First-principles data

(di-sec-butylamino)silane adsorbed on α-cristobalite SiO2(101) with 4.9 single silanols per nm², molecular adsorption, coverage 0.61 nm⁻²; r2SCAN+rVV10; E_def,surf: 0.11 eV; distortion energy of the adsorbate, E_dist,ads: 0.09 eV; ΔE_int of the deformed adsorbate and slab: -0.96 eV; nonlocal dispersion contribution to the adsorption energy: -0.43 eV
a-InGaZnO4 (cooling rate 3 K/ps), In atom (bonded to 5 O at 2.06 to 2.45 Å), quenched sample no. 4, free of defects; LAK on r2SCAN geometries (remark: such values missed their lab check, which had only other elements; a learned potential made the glass); ¹¹⁵In NQCC (C_Q): 291 MHz